DFT results

r2SCAN run on LaPdIn2 (Fm-3m) (remark: doubtful: the cell and its end members may not have kept one structure) finished: energy of mixing from PdIn and LaIn in the Pm-3m structure = 87.82 meV/atom